compound, space group, case, method, result
HgCd5S3Se3, P3m1, -, Stillinger-Weber (force field), stiffness matrix element C44 30.34 GPa; ν_H 0.262; longitudinal wave velocity of the polycrystalline aggregate 4.211 km/s; polycrystalline transverse sound velocity 2.393 km/s; θ_D^el 266.4 K
MoAg2, "R-3m, rhombohedral", -, EAM (force field), stiffness matrix element C44 24.78 GPa; ν_H 0.358; longitudinal wave velocity of the polycrystalline aggregate 3.915 km/s; polycrystalline transverse sound velocity 1.841 km/s; θ_D^el 238.2 K
Rb2AuCuSe2, C2/m, -, HSE06, theoretical bandgap energy 2.33 eV
Al5AsSb4, "I-4, tetragonal", -, PET-OMat-S+D3(BJ) (machine-learned potential), average volume per atom 27.7 Å^3/atom
Li3AuSe2, "R-3c, rhombohedral", -, MACE-MPA-0 (machine-learned potential), stiffness matrix element C44 10.20 GPa; ν_H 0.310; longitudinal wave velocity of the polycrystalline aggregate 3.136 km/s; polycrystalline transverse sound velocity 1.644 km/s; θ_D^el 200.4 K
rock-salt KCl, Fm-3m, on the lattice of TlCl, WC, hole effective mass (harmonic mean over directions) 1.707 m0
Sn2Si2Ge3C, Cmm2, -, PET-MAD-S 1.6 (machine-learned potential), formation energy 0.31 eV atom⁻¹
Mg2BeN2, "I4/mmm, tetragonal", -, PET-MAD-S 1.6 (machine-learned potential), "direction-averaged lattice contribution to the thermal conductivity at 300 K 19.51 W/mK; 300 K lattice thermal conductivity (LTC) transverse to the c axis 21.35 W/mK; κ_L,c(300 K) 15.82 W/mK; lattice thermal conductivity (κ_xx + κ_yy + κ_zz)/3 at 300 K with one isotope per element 20.64 W/mK"